Calculated properties

CuSe2 (Pa-3) was studied in Meep, on r2SCAN, where its wire-grid polarisation extinction ratio for 193 nm light equals 27.9 dB and its TM transmittance of the wire-grid polarizer at 193 nm equals 29 %.